Simulation summary

Task: estimate the PBEsol result for Sc at the Σ13 (510)[001] symmetric tilt grain boundary in bcc Mo (0.76 nm² per solute atom) (remark: the same calculation in r2SCAN missed its lab check).
Answer: segregation energy at the most stable site, relative to a substitutional site in bulk Mo (negative = favorable segregation) -0.97 eV